Computed values

With r²SCAN, we obtain for ScCu4 (#87) a volume per atom of 13.2 Å3/atom.
Calculations on Sr2RuCuN (#123) with r²SCAN yield a bulk elastic modulus of 71 GPa.